At the CCSD(T)//ωB97X-D3(BJ) level, the gas-phase dissociation InMe2(nPr) → InMe(nPr) + CH3 (remark: not checked against measurements) shows a bond dissociation energy at 0 K of 2.71 eV.
According to PBE0-D3(BJ)//ωB97X-D3(BJ), the unimolecular decomposition of CF3OH(g) to CF3O(g) and H(g) (parent molecule: trifluoromethanol) (remark: not checked against measurements) has a bond dissociation energy at 0 K of 4.86 eV.
According to CCSD(T)//ωB97X-D3(BJ), the gas-phase dissociation HNMe2 → CH2NHMe + H (parent molecule: dimethylamine) (remark: not checked against measurements) has a bond dissociation energy at 0 K of 3.92 eV.
According to ωB97M-V//ωB97X-D3(BJ), the gas-phase dissociation GeH2(NHMe2) → GeH(NHMe2) + H (remark: not checked against measurements) has a bond dissociation energy at 0 K of 3.03 eV.
At the ωB97M-V//ωB97X-D3(BJ) level, the unimolecular decomposition of GeHI(g) to GeH(g) and I(g) (remark: not checked against measurements) shows a bond dissociation energy at 0 K of 2.70 eV.
According to B2GP-PLYP-D3(BJ)//ωB97X-D3(BJ), the unimolecular decomposition of CoHF(g) to CoF(g) and H(g) (remark: not checked against measurements; a ground state's spin is unsure) has a bond dissociation energy at 0 K of 3.08 eV.
At the ωB97M-V//ωB97X-D3(BJ) level, gas-phase AsH2(SiH3) fragmentation yielding AsH2 and SiH3 (remark: not checked against measurements) shows a bond dissociation energy at 0 K of 2.76 eV.
At the r2SCAN-D4//ωB97X-D3(BJ) level, gas-phase MgI(NH2) fragmentation yielding MgI and NH2 (remark: not checked against measurements) shows a bond dissociation energy at 0 K of 3.29 eV.
At the CCSD(T)//ωB97X-D3(BJ) level, the gas-phase dissociation Ir(allyl)2 → Ir(allyl) + allyl (remark: not checked against measurements) shows a bond dissociation energy at 0 K of 3.55 eV.
At the PBE0-D3(BJ)//ωB97X-D3(BJ) level, gas-phase CoF(NH2) fragmentation yielding CoF and NH2 (remark: not checked against measurements; a ground state's spin is unsure) shows a bond dissociation energy at 0 K of 3.53 eV.
According to r2SCAN-D4//ωB97X-D3(BJ), the gas-phase dissociation InMe3(NCMe) → InMe2(NCMe) + CH3 (NCMe: acetonitrile) (remark: not checked against measurements) has a bond dissociation energy at 0 K of 2.51 eV.
At the r2SCAN-D4//ωB97X-D3(BJ) level, the unimolecular decomposition of MoO2Cl2(AsH3)(g) to MoOCl2(AsH3)(g) and O(g) (remark: not checked against measurements; a ground state's spin is unsure) shows a bond dissociation energy at 0 K of 6.01 eV.
At the ωB97M-V//ωB97X-D3(BJ) level, the gas-phase dissociation AlCl2(Me-amd) → AlCl(Me-amd) + Cl (Me-amd: N,N'-dimethylacetamidinato) (remark: not checked against measurements) shows a bond dissociation energy at 0 K of 5.46 eV.
At the B2GP-PLYP-D3(BJ)//ωB97X-D3(BJ) level, the gas-phase dissociation GeMe2F → GeMeF + CH3 (remark: not checked against measurements) shows a bond dissociation energy at 0 K of 1.63 eV.
At the ωB97M-V//ωB97X-D3(BJ) level, the gas-phase dissociation La(vinyl)Cl2 → La(vinyl)Cl + Cl (remark: not checked against measurements) shows a bond dissociation energy at 0 K of 5.44 eV.
According to CCSD(T)//ωB97X-D3(BJ), the gas-phase dissociation NbH4 → NbH3 + H (remark: not checked against measurements; a structure keeps a stray imaginary mode) has a bond dissociation energy at 0 K of 2.79 eV.
According to ωB97M-V//ωB97X-D3(BJ), the gas-phase dissociation ZnCl2(SMe2) → ZnCl2 + Me2S (remark: not checked against measurements) has a bond dissociation energy at 0 K of 0.75 eV.
According to ωB97M-V//ωB97X-D3(BJ), the unimolecular decomposition of BHI(g) to BH(g) and I(g) (remark: not checked against measurements) has a bond dissociation energy at 0 K of 2.66 eV.
According to B2GP-PLYP-D3(BJ)//ωB97X-D3(BJ), the gas-phase dissociation BH(NMe2)2 → BH(NMe2) + NMe2 (remark: not checked against measurements) has a bond dissociation energy at 0 K of 4.75 eV.
According to ωB97M-V//ωB97X-D3(BJ), the gas-phase dissociation LaCl2(NMe2) → LaCl2 + NMe2 (remark: not checked against measurements) has a bond dissociation energy at 0 K of 3.78 eV.
At the PBE0-D3(BJ)//ωB97X-D3(BJ) level, the unimolecular decomposition of As(O)H(g) to AsH(g) and O(g) (remark: not checked against measurements) shows a bond dissociation energy at 0 K of 4.41 eV.
According to PBE0-D3(BJ)//ωB97X-D3(BJ), the gas-phase dissociation BCl2(SMe) → BCl2 + SMe (remark: not checked against measurements) has a bond dissociation energy at 0 K of 4.35 eV.
At the r2SCAN-D4//ωB97X-D3(BJ) level, the reaction Y(OH)(g) → Y(g) + OH(g) (remark: not checked against measurements; an atom's spin-orbit lowering may be too small) shows a bond dissociation energy at 0 K of 5.28 eV.
At the r2SCAN-D4//ωB97X-D3(BJ) level, the unimolecular decomposition of RhF(CO)3(g) to Rh(CO)3(g) and F(g) (remark: not checked against measurements) shows a bond dissociation energy at 0 K of 4.31 eV.